First-principles data

Neutral selenium on the mercury site (Se_Hg) (next to 2 Se) in Cs₂Hg₃Se₄ (C2/m, monoclinic) (relative to the pure elements, supercell of 36 atoms) was studied in HSE06 (remark: doubtful: it includes the strain energy of another functional's geometry), where its E_form equals 1.45 eV.
Within MACE-MPA-0 (machine-learned potential), a neutral Sn vacancy in BaCaSn2O6 (Pmn21) (40-atom cell, from the pure elements) is found to have an E_form of 9.38 eV.
A neutral vacant bromine site (Va_Br) (site 1 of 2) in Cs₄HBr₃ (Cmmm, orthorhombic) (relative to the pure elements, supercell of 32 atoms) was studied in SOGGA (remark: doubtful: it includes the strain energy of another functional's geometry), where its E_form equals 3.96 eV.
Neutral cobalt on the molybdenum site (Co_Mo) (site 1 of 2) in MoRuRhCo (Pm, monoclinic) (relative to the pure elements, supercell of 32 atoms) was studied in r2SCAN (remark: doubtful: the cells may be in different spin or electronic states, so their differences needn't come from the stated change), where its E_form equals 0.35 eV.
A neutral Se vacancy (site 3 of 3) in Pt2Se3Te (P2/m) (24-atom cell, from the pure elements) was studied in HSE06 (remark: doubtful: it includes the strain energy of another functional's geometry), where its E_form equals 1.94 eV.
Within LDA, a neutral vacant oxygen site (Va_O) (2-fold site) in CsFeS₂O₈ (P-3, trigonal) (relative to the pure elements, supercell of 36 atoms) (remark: not the ground state; doubtful: it includes the strain energy of another functional's geometry) is found to have an E_form of 3.07 eV.
Neutral zinc on the hafnium site (Zn_Hf) in ordered Hf₀.₅Ti₀.₅IrCoZn (P-4m2, tetragonal) (relative to the pure elements, supercell of 32 atoms) was studied in PBEsol, where its E_form equals 1.78 eV.
Within AM05, a neutral Nb vacancy in NbNi2 (I4/mmm) (27-atom cell, Ni-rich) (remark: doubtful: it includes the strain energy of another functional's geometry) is found to have an E_form of 2.79 eV.
A neutral B vacancy in Ca3Ir2B (C2/c) (24-atom cell, from the pure elements) was studied in r2SCAN, where its E_form equals 1.56 eV.
Neutral copper on the gallium site (Cu_Ga) (site 3 of 3) in ZrCu₆Ga₆ (C2/m, monoclinic) (relative to the pure elements, supercell of 26 atoms) was studied in MACE-MPA-0 (machine-learned potential), where its E_form equals 0.51 eV.
Within PET-MAD-S 1.6 (machine-learned potential), a neutral vacant zirconium site (Va_Zr) in HfZrBi (I4mm, tetragonal) (relative to the pure elements, supercell of 27 atoms) is found to have an E_form of 1.98 eV.
Neutral magnesium on the cadmium site (Mg_Cd) (next to 3 S and 1 Se) in ordered Mg₀.₂Cd₀.₈S₀.₆Se₀.₄ (P1, triclinic) (relative to the pure elements, supercell of 30 atoms) was studied in PBEsol, where its E_form equals -1.45 eV.
A neutral vacant tellurium site (Va_Te) (site 2 of 2) in Y₈As₃Te₄Se (R-3m, rhombohedral) (relative to the pure elements, supercell of 32 atoms) was studied in r2SCAN+SOC (remark: doubtful: it includes the strain energy of another functional's geometry), where its E_form equals 3.92 eV.
Within r2SCAN, a neutral vacant molybdenum site (Va_Mo) (site 1 of 2) in Mo₂Ru₃Co₃ (Amm2, orthorhombic) (relative to the pure elements, supercell of 32 atoms) is found to have an E_form of 3.60 eV.
A neutral Ti-on-Au antisite in Ti3AuN2 (P63/mmc) (48-atom cell, from the pure elements) was studied in BEEF-vdW (remark: doubtful: it includes the strain energy of another functional's geometry), where its E_form equals 0.16 eV.
Neutral scandium on the indium site (Sc_In) (site 3 of 4) in ScIn₄GaN₆ (Cm, monoclinic) (relative to the pure elements, supercell of 36 atoms) was studied in r2SCAN+D3(BJ) (remark: doubtful: it includes the strain energy of another functional's geometry), where its E_form equals -3.63 eV.
A neutral vacant selenium site (Va_Se) (site 1 of 3) in ordered Sn₀.₂Ge₀.₈Se₀.₆Te₀.₄ (Cm, monoclinic) (relative to the pure elements, supercell of 30 atoms) was studied in OFR2 (remark: doubtful: it includes the strain energy of another functional's geometry), where its E_form equals 2.26 eV.
Within AM05, a neutral C vacancy (next to 6 V) in VNbCSn (P-3m1) (32-atom cell, from the pure elements) (remark: doubtful: it includes the strain energy of another functional's geometry) is found to have an E_form of 2.29 eV.
Within r2SCAN+D3(BJ)-ATM, a neutral vacant cadmium site (Va_Cd) (next to 3 S and 1 Te) in ordered Cd₀.₄Hg₀.₆S₀.₂Te₀.₈ (Cm, monoclinic) (relative to the pure elements, supercell of 30 atoms) (remark: doubtful) is found to have an E_form of 2.69 eV.
Within LDA, a neutral iron interstitial (Feᵢ) in ordered LaFeGe₀.₅Si₀.₅ (P4mm, tetragonal) (relative to the pure elements, supercell of 24 atoms) (remark: doubtful: it includes the strain energy of another functional's geometry) is found to have an E_form of 1.27 eV.
Within PBEsol, a neutral Au vacancy (6-fold site) in SrPdAu4 (P-6m2) (36-atom cell, from the pure elements) is found to have an E_form of 0.81 eV.
A neutral nitrogen interstitial defect (Nᵢ) in Ti₅O (C2/c, monoclinic) (36-atom cell, Ti-rich growth conditions) was studied in r2SCAN+D3(BJ)-ATM (remark: doubtful: it includes the strain energy of another functional's geometry), where its E_form equals -4.26 eV.
Within HSE06, a neutral vacant oxygen site (Va_O) (site 4 of 7) in Mg₂Zn₅O₇ (Cm, monoclinic) (relative to the pure elements, supercell of 28 atoms) is found to have an E_form of 4.47 eV.
Neutral sulfur on the tellurium site (S_Te) in ordered Sn₀.₅Ge₀.₅S₀.₅Te₀.₅ (Pm, monoclinic) (relative to the pure elements, supercell of 32 atoms) was studied in AM05 (remark: doubtful: it includes the strain energy of another functional's geometry), where its E_form equals -0.38 eV.